{"formula": "Ga3In3PSb5", "sg": "Pm", "case": "+2.4% axial strain along [001] at fixed cross-section", "xc": "r2SCAN", "average nearest-neighbor distance [Å]": 2.649, "shortest center-to-vertex distance in the Ga coordination polyhedron [Å]": 2.632, "maximum first-shell Ga–neighbour separation r_max [Å]": 2.708}
{"formula": "As4Ba3Cu2Mg2", "sg": "P-3m1", "case": "uniaxially strained by +1% along [11-20]", "xc": "r2SCAN", "strain energy [meV atom⁻¹]": 0.686, "σ_uniaxial (tensile > 0) [GPa]": 0.892}
{"formula": "BaCuZnGe2", "sg": "I-4m2", "xc": "PBEsol", "atomic volume [Å^3/atom]": 20.0}
{"formula": "Ba2InBiP", "sg": "P21/m", "case": "at 0.5 GPa", "xc": "LDA", "density of states within about 0.2 eV of the Fermi energy [states/eV per atom]": 0.443}